Computed values

Q: What does r2SCAN meta-GGA give for an O atom (bonded to 1 In and 3 Zn; 2.26 Å from the defect) at an O vacancy holding two H (charge +2; as one H on metal and a hydroxyl; the missing O was bonded to 2 In and 2 Zn; nearest metals Zn at 1.9 Å, In at 2.4 Å, Zn at 2.7 Å, In at 2.7 Å and Zn at 3.1 Å) in amorphous In-Zn-O with In:Zn = 1:2 (remark: such values missed their lab check; a learned potential made the glass)?
A: The ¹⁷O quadrupolar coupling constant C_Q is -2.63 MHz and the electric-field-gradient (EFG) asymmetry η is 0.72.

Task: estimate the LAK on r²SCAN geometries result for an O atom (bonded to 1 In, 1 Ga and 1 Zn at 1.84 to 2.07 Å) in amorphous In-Ga-Zn oxide (In:Ga:Zn = 2:3:1) (defect-free, quenched sample 4) (remark: such values missed their lab check; a learned potential made the glass).
Answer: ¹⁷O quadrupolar coupling constant C_Q 4.85 MHz